Q: What does HISS give for the titanium molybdenum iron arsenide TiMoFe₂As₄ (Pm) (in the CrMoFe₂As₄ lattice)?
A: The density of states within about 0.2 eV of the Fermi energy is 0.156 states/eV per atom, the spin polarisation in the vicinity of the Fermi level is 35.51 % and the largest atomic spin magnetic moment is 3.188 Bohr magnetons.